Ti2C (Fd-3m), no spin by DFT (r2SCAN) → energy of formation -0.7 eV per atom
cubic antiperovskite Ca$_3$PN by hybrid DFT (HSE06) → energy of formation -1.1 eV per atom
RbAg4In8 (I4/mmm) by DFT (r2SCAN) → energy of formation -0.1 eV per atom
Tb$_3$NS$_3$ (Pnma, #62) by r²SCAN+D4 → energy of formation -2.3 eV per atom
Ni$_{32}$GaB$_{23}$ (Pm, #6), treated as non-magnetic by DFT (r2SCAN) → energy of formation -0.3 eV per atom
SrPdGa$_3$ (Cmcm, #63) by DFT (PBEsol) → energy of formation -0.6 eV per atom
Hf2Ti3Ge4 (P21/c) by DFT (r2SCAN) → energy of formation -0.8 eV per atom
Cu$_6$AlO$_8$ (Immm, #71) by DFT (r2SCAN) → energy of formation -1.1 eV per atom
Sc$_2$Se$_2$S (Fddd, #70) by r²SCAN+rVV10 → energy of formation -2.1 eV per atom
Ta$_3$MnRu$_4$ (Pmmm, #47) by DFT (r2SCAN) → energy of formation -0.4 eV per atom
GdPt$_2$In$_5$Sn$_2$ (I4/mmm, #139) by DFT (r2SCAN) → energy of formation -0.5 eV per atom
Y$_2$CuGeBi (P6$_3$/mmc, #194) by DFT (r2SCAN) → energy of formation -0.9 eV per atom
ordered HgSe$_{0.2}$S$_{0.8}$ (R3m, #160) by DFT (r2SCAN) → energy of formation -0.2 eV per atom
SrPbS2 (P4/nmm) by DFT (r2SCAN) → energy of formation -1.6 eV per atom
Na2Pb3Br8 (R-3m) by r²SCAN+rVV10 → energy of formation -1.2 eV per atom
Dy$_5$InGe$_2$ (I4/mcm, #140) by DFT (r2SCAN) → energy of formation -0.8 eV per atom
Ga$_{15}$IrSe$_{40}$ (P1, #1) by r²SCAN+rVV10 → energy of formation -0.4 eV per atom
defect chalcopyrite HgGa2Se4 (I-4) by DFT (r2SCAN) → energy of formation -0.6 eV per atom
La$_8$Ir$_{24}$Al$_{15}$Si (Cmm2, #35) by DFT (PBEsol) → energy of formation -0.8 eV per atom
AlB2-type HfB$_2$ (P6/mmm, #191) by r²SCAN+rVV10 → energy of formation -1.1 eV per atom [expt.: formation enthalpy -80 kcal/mol (298 K)]
SrLu$_7$W$_8$O$_{32}$ (P1, #1) by r²SCAN+U → energy of formation -2.9 eV per atom
CuTeSe (P2$_1$3, #198) by r²SCAN+rVV10 → energy of formation -0.1 eV per atom
ZnAl$_2$O$_4$ spinel by r²SCAN+rVV10 → energy of formation -3.0 eV per atom [expt.: formation enthalpy -493.6 kcal/mol (gahnite, 298 K)]
BaCuTe$_2$ (P4/nmm, #129) by DFT (r2SCAN) → energy of formation -1.1 eV per atom